DFT results

Within DD-PBE0 on HSE06 geometries, a pair made of Fe incorporated on the Ga sublattice and F incorporated on the O sublattice in monoclinic gallia (charge: +1 e, spin: 5/2, sites: O (CN = 3, mean d(O–Ga) = 1.91 Å) and Ga (CN = 6, mean d(Ga–O) = 2.00 Å), approx. symmetry: C1) is found to have a combined contribution of all fluorine atoms to the net spin magnetisation of 0.04 electrons, a combined contribution of all iron atoms to the net spin magnetisation of 4.32 electrons, a combined contribution of all gallium atoms to the net spin magnetisation of 0.03 electrons and a combined contribution of all oxygen atoms to the net spin magnetisation of 0.61 electrons.

Within HSE06 hybrid DFT, F on O's site next to a vacancy of Zr in ZrSiO4 (space group I41/amd) (charge 0, spin 1/2, about C1 symmetry) (remark: this charge is never the stable one) is found to have a combined contribution of all fluorine atoms to the net spin magnetisation of 0.00 electrons, a combined contribution of all oxygen atoms to the net spin magnetisation of 1.01 electrons, a combined contribution of all silicon atoms to the net spin magnetisation of -0.01 electrons and a combined contribution of all zirconium atoms to the net spin magnetisation of -0.01 electrons.

Within r²SCAN on HSE06 geometries, F on O's site next to Ti on Hf's site in HfO2 (space group Pca21) (charge -1, spin 1, on the O site with 3 Hf at a mean 2.10 Å, about C1 symmetry) (remark: the electron may be partly the host's own) is found to have a combined contribution of all fluorine atoms to the net spin magnetisation of 0.03 electrons, a combined contribution of all hafnium atoms to the net spin magnetisation of 0.13 electrons, a combined contribution of all oxygen atoms to the net spin magnetisation of 0.23 electrons and a combined contribution of all titanium atoms to the net spin magnetisation of 1.60 electrons.